{"compound": "reaction Mo(C₆H₆)₂(g) + 2/3 Si₃H₈(g) → MoSi₂(s) + 2 C₆H₆(g) + 8/3 H₂(g)", "method": "ωB97M-V with measured sublimation enthalpies and rev-vdW-DF2's formation energy of the solid", "remark": "this method missed its lab check", "ΔH_rxn(298 K) [eV]": -4.09}